DFT results

crystal  system  method  remark  ε_⊥(0) relative to c at fixed strain  static dielectric tensor component ε_33 at fixed strain
(Mg, Si)-codoped w-AlN with Mg on 16.7% and Si on 16.7% of cation sites  (0001) film, biaxial strain ε = -1%, one quasi-random cation arrangement in an Al₃₂Mg₈Si₈N₄₈ cell  LDA  not checked against measurements  8.24  9.60
(Ca, Hf)-codoped w-GaN with Ca on 16.7% and Hf on 16.7% of cation sites  fully relaxed, single Ga₃₂Ca₈Hf₈N₄₈ SQS  LDA  not checked against measurements  11.35  13.70
wurtzite Al0.75Sc0.25N with Zn on 4.17% of the cation sites and O on 4.17% of the anion sites  stress-free, one quasi-random Al34Sc12Zn2N46O2 cell  r2SCAN+rVV10  -  9.17  12.08
wurtzite AlN containing 4.17 at.% iron relative to total cations  fully relaxed, single Al₄₆Fe₂N₄₈ SQS  LDA  -  8.43  9.98
(Sr, Hf)-codoped w-GaN with Sr on 25% and Hf on 25% of cation sites  fully relaxed, single Ga₂₄Sr₁₂Hf₁₂N₄₈ SQS  r2SCAN  not checked against measurements  12.49  15.24
w-Al₀.₇₅Sc₀.₂₅N with 6.25% Hf and 2.08% compensating vacancies on the cation sublattice  (0001) film, biaxial strain ε = +1%, one quasi-random cation arrangement in an Al₃₂Sc₁₂Hf₃N₄₈ cell  r2SCAN  not checked against measurements  9.63  15.63
wurtzite ZnO containing 8.33 at.% magnesium relative to total cations  fully relaxed, single Zn₄₄Mg₄O₄₈ SQS  PBEsol  not checked against measurements  9.37  10.28
wurtzite AlN with Zn on 16.7% of the cation sites and Hf on 16.7% of the cation sites  (0001) film at -3% biaxial strain, one quasi-random Al32Zn8Hf8N48 cell  r2SCAN+rVV10  not checked against measurements  9.27  11.52
(Li, Sc)-codoped w-ZnO with Li on 8.33% and Sc on 8.33% of cation sites  fully relaxed, single Zn₄₀Li₄Sc₄O₄₈ SQS  HSE06  not checked against measurements  8.29  10.49
wurtzite AlN with Gd on 16.7% of the cation sites  (0001) film at 0% biaxial strain, one quasi-random Al40Gd8N48 cell  r2SCAN+rVV10  not checked against measurements  9.41  11.41
wurtzite AlN containing 20.8 at.% scandium relative to total cations  fully relaxed, single Al₃₈Sc₁₀N₄₈ SQS  PBEsol  -  9.37  12.13
wurtzite AlN containing 33.3 at.% yttrium relative to total cations  (0001) film, biaxial strain ε = +1%, one quasi-random cation arrangement in an Al₃₂Y₁₆N₄₈ cell  PBEsol  not checked against measurements  11.04  15.24
w-AlN with 6.25% Si and 2.08% compensating vacancies on the cation sublattice  (0001) film, biaxial strain ε = 0%, one quasi-random cation arrangement in an Al₄₄Si₃N₄₈ cell  r2SCAN  not checked against measurements  7.94  9.33
wurtzite GaN containing 8.33 at.% gadolinium relative to total cations  (0001) film, biaxial strain ε = -1%, one quasi-random cation arrangement in a Ga₄₄Gd₄N₄₈ cell  PBEsol  not checked against measurements  10.54  12.05
wurtzite Al₀.₆₇Sc₀.₃₃N containing 16.7 at.% gallium relative to total cations  (0001) film, biaxial strain ε = +3%, one quasi-random cation arrangement in an Al₂₄Sc₁₆Ga₈N₄₈ cell  r2SCAN  not checked against measurements  10.38  16.07
w-Al₀.₇₅Sc₀.₂₅N with 12.5% Zr and 4.17% compensating vacancies on the cation sublattice  fully relaxed, single Al₂₈Sc₁₂Zr₆N₄₈ SQS  LDA  -  10.79  18.48
(Ca, Si)-codoped w-AlN with Ca on 8.33% and Si on 8.33% of cation sites  (0001) film, biaxial strain ε = +1%, one quasi-random cation arrangement in an Al₄₀Ca₄Si₄N₄₈ cell  r2SCAN+rVV10  not checked against measurements  8.59  10.12
wurtzite GaN with Sr on 25% of the cation sites and Zr on 25% of the cation sites  stress-free, one quasi-random Ga24Sr12Zr12N48 cell  HSE06  not checked against measurements  14.04  17.24
wurtzite AlN with Sc on 25% of the cation sites  (0001) film at +3% biaxial strain, one quasi-random Al36Sc12N48 cell  r2SCAN  not checked against measurements  9.61  14.21
wurtzite GaN with Fe on 8.33% of the cation sites  stress-free, one quasi-random Ga44Fe4N48 cell  r2SCAN+rVV10  not checked against measurements  10.03  11.11
wz-AlN  at its own relaxed lattice constants  r2SCAN  -  7.76  9.17
(Zn, Zr)-codoped w-GaN with Zn on 16.7% and Zr on 16.7% of cation sites  fully relaxed, single Ga₃₂Zn₈Zr₈N₄₈ SQS  LDA  not checked against measurements  11.64  15.77
wz-GaN  (0001) film, 0% epitaxial strain  r2SCAN  not checked against measurements  9.61  10.63
wurtzite AlN with Si on 4.17% of the cation sites and C on 4.17% of the anion sites  fully relaxed, single Al₄₆Si₂C₂N₄₆ SQS  r2SCAN+rVV10  -  7.92  9.39